Al2InSb3 (space group Cmc2_1) | PBEsol0 | formation energy referenced to the P63mc phases of InSb and AlSb -1.525 meV/atom